Calculated properties

Ga4Si2TeSe [I-4, #82], 4 GPa | HSE06 hybrid DFT | volumetric change: -5.740 %